Simulation summary

| formula | symmetry | system | functional | γ_surf [J/m2] |
|---|---|---|---|---|
| HgLiRbTe₂ | Pnma | (011)-oriented surface | r2SCAN+rVV10 | 0.36 |